DFT results

crystal & space group & method & remark & result \\
\hline
MnAlO3 & P-1 & r2SCAN+U & - & shear modulus 113 GPa; Young's modulus 288 GPa \\
BaBi$_2$Ga$_6$Rh$_8$ & P4/mmm & DFT (r2SCAN) & - & formation energy -0.67 eV/atom \\
S$_4$Se$_2$Si$_3$ & Ibam & r2SCAN+rVV10 & - & formation energy -0.65 eV/atom \\
N$_3$Pb$_2$Y$_4$ & P$\bar{3}$m1 & DFT (r2SCAN) & the magnetic order is undecided & largest atomic moment 0.05 μB; magnetisation 0.05 T; size of the spin polarisation at Fermi level 9 % \\